DFT results

- non-crystalline SiO2 carrying 4.1 OH per nm² of surface, C atom (in C4H11OSi; bonded to 2 H, O and C) of the adsorbed product of the step O-H* + SiMe3(OEt) → O-SiMe2(OEt)* + CH4, surface concentration Γ = 0.69 nm⁻²: PBEsol ΔSCF on r2SCAN+rVV10 geometries (remark: not checked against measurements; one small patch, and a learned potential made the glass; the surface is metastable, as it has a lower form; the product may have lower forms) core-level C 1s binding-energy shift (relative to C bonded to 2 H, O and C in gaseous SiMe3(OEt)) -0.03 eV